Simulation summary

Q: What does r2SCAN meta-GGA give for LiAg₂AlF₆ in Fm3̄m, No. 225?
A: The computed least direct gap is 3.25 eV.